Simulation summary

1. stannite Cu2HgSnTe4: r2SCAN+rVV10 rigidity modulus 20 GPa, Young's modulus (Y) 54 GPa
2. monoclinic CuPtTe4 (copper platinum telluride) [P2/m, no. 10], V_{Cu}⁰ defect: r2SCAN meta-GGA vacancy-induced change in total magnetic moment 0.00 μ_B